Computed values

[LAK on r2SCAN geometries] amorphous InGaZnO4 with a low mass density of 5.53 g cm⁻³, O atom (bonded to 1 In, 1 Ga and 1 Zn; 2.99 Å from the defect) at interstitial H (charge -1; as a hydroxyl; nearest metals Zn at 2.5 Å, Ga at 2.6 Å, In at 2.7 Å, Zn at 2.8 Å and Ga at 3.0 Å) (remark: such values missed their lab check; a learned potential made the glass; the structure isn't a minimum in HSE06; metals trap two of the electrons, and in HSE06 such forms are almost never as stable as charge +1; includes a lasting rearrangement of the glass): nuclear quadrupole coupling constant C_Q of ¹⁷O = 4.06 MHz